DFT results

The etch step SF4(g) → F (on 1 Ge) + SF3 (on 1 Ge) (SF4 breaking its S-F bond) on bare Ge(111), with adatoms and rest atoms (2×2) (1.66 nm² cell) was studied in r2SCAN+rVV10, where its Δμ⊥ per cell (initial surface → TS, outward positive) equals -0.44 e Å, its Hirshfeld charge of the reacting Ge in the TS equals -0.04 e, its Hirshfeld charge of the reacting S in the TS equals 0.45 e, its Hirshfeld charge of the reacting F in the TS equals -0.24 e and its outward dipole moment of the cell with the products adsorbed, relative to the unreacted surface equals -0.48 e Å.